Computed values

the aqueous cleavage of the Si-O bond of Si(CH3)2(OH)-OSi(OH)3 (a cluster model of a low-k organosilicate) by water, 3 further explicit waters, in pure water, associative path | ωB97M-V/C-PCM//B3LYP-D4 (remark: this method missed its lab check; in ωB97M-V/SMD it lies below a neighboring minimum, so is no barrier from that side) | Gibbs energy of the first transition state relative to the separated reactants (Si-O forms and 2 H transfers, 25 °C) 120.9 kJ/mol | Gibbs energy of the second transition state relative to the separated reactants (H transfer, 25 °C) 116.9 kJ/mol
aqueous-phase H2O2 oxidation of the Ge-Ge bond in a Ge(GeH3)(SiH3)(OH)-GeH3 cluster representing SiGe, 3 more waters included explicitly, 1 mol dm⁻³ etchant, oxidation proceeds stepwise | PBE0-D3(BJ)/SMD//B3LYP-D4 (remark: this method missed its lab check; in ωB97M-V/SMD it lies below a neighboring minimum, so is no barrier from that side) | Gibbs energy of the first transition state relative to the separated reactants (Ge-O forms and 3 H transfers, 25 °C) 102.3 kJ/mol
aqueous cleavage of the Ti-N bond of Ti(OH)3-NHTi(OH)3 (a cluster model of the oxidised surface of a nitride of Ti) by NH2OH (by its O), 3 additional explicit waters, etchant concentration 1 mol/L, via initial coordination of the entering group to the metal | r²SCAN-D4/SMD//B3LYP-D4 (remark: this method missed its lab check; in ωB97M-V/SMD it lies below a neighboring minimum, so is no barrier from that side; includes the metal's uptake of water; the metal may hold too few waters; forms with a further bridge, which can be much lower, were left out) | Gibbs energy of the first transition state relative to the separated reactants (Ti-O forms, 25 °C) -12.2 kJ/mol | Gibbs energy of the second transition state relative to the separated reactants (H transfer, 25 °C) -23.8 kJ/mol
the aqueous cleavage of the Si-Si bond of Si(SiH3)(PH2)(OH)-SiH3 (a cluster model of silicon with phosphorus) by water, 3 further explicit waters, in pure water, associative path | DLPNO-CCSD(T)/CBS//B3LYP-D4 plus ωB97M-V/SMD solvation (remark: this method missed its lab check; in ωB97M-V/SMD it lies below a neighboring minimum, so is no barrier from that side) | Gibbs energy of the first transition state relative to the separated reactants (Si-O forms and 2 H transfers, 25 °C) 103.8 kJ/mol
aqueous etch step in which H2O, aided by ethylenediamine (en), breaks the Ge-Si bond of the SiGe model cluster GeH2(SiH3)-SiH3, microsolvated by 3 additional H2O, c(etchant) = 1 mol/L, direct path without an adduct | ωB97M-V/SMD//B3LYP-D4 (remark: this method missed its lab check; no saddle was found, so a constrained structure stands in for it) | Gibbs energy of the first transition state relative to the separated reactants (Ge-O forms and Ge-Si breaks, 25 °C) 141.5 kJ/mol
the aqueous cleavage of the Si-Cl bond of Si(SiH3)3-Cl (a cluster model of silicon after a halogen's etch) by F⁻, 2 further explicit waters, etchant at 1 mol/L, associative path | ωB97M-V/SMD//B3LYP-D4 (remark: this method missed its lab check; no saddle was found, so a constrained structure stands in for it; in ωB97M-V/SMD it lies below a neighboring minimum, so is no barrier from that side) | Gibbs energy of the first transition state relative to the separated reactants (Si-F forms, 25 °C) 23.0 kJ/mol
cleavage of the Ge–H bond in the GeH2(SiH3)–H cluster model of SiGe by OH⁻ in aqueous solution, microsolvated by 3 additional H2O, c(etchant) = 1 mol/L, direct path without an adduct | ωB97M-V/SMD//B3LYP-D4 (remark: this method missed its lab check; no saddle was found, so a constrained structure stands in for it) | Gibbs energy of the first transition state relative to the separated reactants (Ge-O forms and Ge-H breaks, 25 °C) 119.4 kJ/mol
rupture of the Si–N bond of SiF3-NHSiH3 (a model cluster for silicon nitride) by a water molecule with the aid of ethane-1,2-diamine in aqueous solution, with 3 extra explicit water molecules and 1 M etchant, via an associative route | ωB97M-V/SMD//B3LYP-D4 (remark: this method missed its lab check; no saddle was found, so a constrained structure stands in for it; in ωB97M-V/SMD it lies below a neighboring minimum, so is no barrier from that side) | Gibbs energy of the first transition state relative to the separated reactants (Si-O forms, 25 °C) 21.5 kJ/mol